Within DFT (r2SCAN), a (111)-oriented inverse perovskite Ba3PbN surface is found to have an E_vac − EF of 2.6 eV.
Li replacing Be (Li_Be) in monoclinic zinc beryllium selenide (ZnBe4Se5) (C2) was studied in r2SCAN+rVV10, against HSE06's band edges, where its depth of the deepest CTL from the closest band edge equals 0.44 eV and its acceptor transition level of the dopant relative to the valence-band maximum equals 0.44 eV.
Within DFT (r2SCAN), Ba4Nb9O16 (I4/mmm) is found to have a bulk modulus of 178 GPa.
Within DFT (r2SCAN), cubic Ge3 Hf1 O12 Sr4 (Im-3m) is found to have a formation enthalpy of -2.8 eV/atom.
B14O (R3m) was studied in DFT (r2SCAN), where its average volume per atom equals 8 Å3/atom.
trigonal Ag15 Co15 In2 O38 Sb2 (P3) was studied in r2SCAN+U+rVV10, where its magnetization M equals 0.0 μB/atom.
Within r2SCAN+U, trigonal nickel diiodate (P3) is found to have a bulk modulus of 39 GPa.
Os4ZnAl6Si (P21) was studied in DD-r2SCANH with spin-orbit coupling, where its DD-r2SCANH minimum direct gap minus fundamental gap equals 0.33 eV.